Computed values

tetragonal TiWZn$_6$ (space group P4/mmm), under biaxial strain of +2% in the (001) plane
functional: vdW-DF2
atomic volume: 15.7 A^3/atom